DFT results

formula & case & method & remark & shortest Ga–Te bond length for 4-coordinate Ga [Å] & longest Ga–Te contact around Ga in 4-fold coordination [Å] & shortest Ga–Te bond length for 6-coordinate Ga [Å] & longest Ga–Te contact around Ga in 6-fold coordination [Å] \\
\hline
α-In$_{2}$Se$_{3}$-type Ga$_{2}$Te$_{3}$ monolayer & relaxed from a polar seed structure with metal-anion tetrahedra below and octahedra above & r²SCAN+rVV10 & not checked against measurements; the polar form is unstable; another form is lower than the polar one & 2.55 & 2.67 & 2.74 & 2.92 \\